Computed values

Task: estimate the r²SCAN result for Cr$_4$GaAgS$_8$ (F-43m).
Answer: Ag-projected ⟨ω$_{ph}$⟩ 100 cm⁻¹, Ga-projected ⟨ω$_{ph}$⟩ 172 cm⁻¹, Cr-projected ⟨ω$_{ph}$⟩ 233 cm⁻¹ and S-projected ⟨ω$_{ph}$⟩ 276 cm⁻¹

Task: estimate the r2SCAN+U+rVV10 result for CrSr$_2$O$_3$Br (P4/nmm).
Answer: Sr-projected ⟨ω$_{ph}$⟩ 145 cm⁻¹, Cr-projected ⟨ω$_{ph}$⟩ 309 cm⁻¹, O-projected ⟨ω$_{ph}$⟩ 390 cm⁻¹ and Br-projected ⟨ω$_{ph}$⟩ 112 cm⁻¹

Q: What does r²SCAN give for SnRhSm (P-62m)?
A: The Sm-projected ⟨ω$_{ph}$⟩ is 100 cm⁻¹, the Rh-projected ⟨ω$_{ph}$⟩ is 113 cm⁻¹ and the Sn-projected ⟨ω$_{ph}$⟩ is 125 cm⁻¹.

Q: What does r²SCAN give for SnSr$_2$O$_2$Se$_2$ (C2/m)?
A: The Sr-projected ⟨ω$_{ph}$⟩ is 127 cm⁻¹, the Sn-projected ⟨ω$_{ph}$⟩ is 152 cm⁻¹, the O-projected ⟨ω$_{ph}$⟩ is 396 cm⁻¹ and the Se-projected ⟨ω$_{ph}$⟩ is 122 cm⁻¹.

Task: estimate the r2SCAN+rVV10 result for NaHoSe2 (R-3m).
Answer: Na-projected ⟨ω$_{ph}$⟩ 150 cm⁻¹, Ho-projected ⟨ω$_{ph}$⟩ 104 cm⁻¹ and Se-projected ⟨ω$_{ph}$⟩ 139 cm⁻¹

Q: What does r²SCAN give for ZnAgF$_6$ (R-3)?
A: The Ag-projected ⟨ω$_{ph}$⟩ is 232 cm⁻¹, the Zn-projected ⟨ω$_{ph}$⟩ is 192 cm⁻¹ and the F-projected ⟨ω$_{ph}$⟩ is 273 cm⁻¹.

Task: estimate the r2SCAN+rVV10 result for Tl$_2$CS$_3$ (C2/c).
Answer: Tl-projected ⟨ω$_{ph}$⟩ 43 cm⁻¹, C-projected ⟨ω$_{ph}$⟩ 673 cm⁻¹ and S-projected ⟨ω$_{ph}$⟩ 229 cm⁻¹

Task: estimate the r2SCAN+rVV10 result for Lu$_2$CCl$_2$ (R-3m).
Answer: Lu-projected ⟨ω$_{ph}$⟩ 125 cm⁻¹, C-projected ⟨ω$_{ph}$⟩ 471 cm⁻¹ and Cl-projected ⟨ω$_{ph}$⟩ 196 cm⁻¹